Calculated properties

Calculations on a H interstitial in pentatitanium trisilicide (space group P63/mcm, #193) (under 1 bar of H2, if no compound forms) with PBEsol on rescaled r2SCAN geometries (remark: not checked against measurements; beyond the dilute limit, so only a formal value) yield a log10 of the solubility in H atoms per host atom (100 °C) of 6.5, a log10 of the solubility in H atoms per host atom (400 °C) of 1.8 and a log10 of the solubility in H atoms per host atom (800 °C) of -0.4. Calculations on a H interstitial in niobium disilicide (space group P6222, #180) (under 1 bar of H2, if no compound forms) with r2SCAN+rVV10 on rescaled r2SCAN geometries (remark: not checked against measurements) yield a log10 of the solubility in H atoms per host atom (100 °C) of -13.9, a log10 of the solubility in H atoms per host atom (400 °C) of -9.3 and a log10 of the solubility in H atoms per host atom (800 °C) of -7.2.